First-principles data

Ga2 In4 La1 Pd1 (P4/mmm, #123) by r2SCAN meta-GGA => electronic DOS in a window of about ±0.2 eV centered on the Fermi energy 0.277 states/eV per atom